Simulation summary

Nb8Mn (space group I4/mmm) by r2SCAN → bulk modulus 151 GPa
Na3Ac2PuSe6 (space group C2/m) by r2SCAN+rVV10 → net moment 0.42 μB/atom
Y3Zn2In2 (space group C2/m) by r2SCAN → quadrupole coupling size (In) 210 MHz, highest NQR line (In) 35.0 MHz
AuTeCl7 (space group P-1) by r2SCAN+rVV10 → mean Bader basin volume (Au) 19.9 Å³, mean Bader basin volume (Te) 18.4 Å³, mean Bader basin volume (Cl) 29.7 Å³